We ran rev-vdW-DF2 on Rh(PF₃)₄(ads) on Rh(111) (remark: this method missed its lab check; some starts fell apart, so it may be short-lived) and found that its energy of formation from Rh(s), HF(g), PH₃(g) and H₂(g) is -9.41 eV.

When P2 adsorbed on Mo(321) is calculated with RPBE//rev-vdW-DF2 (remark: the same calculation in rev-vdW-DF2 missed its lab check; some starts fell apart, so it may be short-lived), the E_form using PH₃ gas and H₂ gas as references is -3.12 eV.

When N on O's site in amorphous InGaZnO4 (cooled at 270 K/ps) (at an O site originally bonded to Ga at 1.83 Å, Zn at 2.02 Å, In at 2.14 Å, In at 2.21 Å, Fermi level at the conduction band minimum, against ½N2 and ½O2) is calculated with r2SCAN meta-GGA (remark: a learned potential made the glass; not checked against measurements, and a related check on crystals missed; one site in one model), the formation energy in charge state +1 is 6.14 eV and the formation energy in charge state -1 is 4.10 eV.

We ran RPBE//rev-vdW-DF2 on RuO on O-precovered Ru(0001) (7.9 O/nm²) (surface cell area 1.02 nm²) (remark: the same calculation in rev-vdW-DF2 missed its lab check on clean surfaces) and found that its formation energy E_f with respect to solid ruthenium and gaseous H₂O and H₂ is 2.51 eV and its adsorption energy penalty vs. the clean surface (positive = weaker binding) is 1.31 eV.